Calculated properties

Calculations on substitutional nitrogen (N_O) near the interface in an amorphous HfO2-on-InGa3Zn2O8 stack, both layers amorphous (0.6 Å into the amorphous InGa3Zn2O8 from interface 1) with TASK (remark: one site in one model; shallow levels aren't counted; includes a wider rearrangement of the stack; a more oxidized form may be more stable) yield a stable defect charge at EF − EV = 0, with EV that of a-InGa3Zn2O8 of 5 e and a stable defect charge for the Fermi level at the bottom of the conduction band of amorphous InGa3Zn2O8 of -1 e.